DFT results

Within r²SCAN+rVV10, C$_{2}$H$_{6}$CsF$_{2}$Ga [C2/c, #15] is found to have a 2p-projected electron count per C site in the occupied bands of 3.7, a centroid of the occupied C 2p PDOS (E$_{VBM}$ = 0) of -2.88 eV, a 1s-projected electron count per H site in the occupied bands of 0.8, a centroid of the occupied H 1s PDOS (E$_{VBM}$ = 0) of -5.34 eV, a 2p-projected electron count per F site in the occupied bands of 5.7 and a centroid of the occupied F 2p PDOS (E$_{VBM}$ = 0) of -2.63 eV.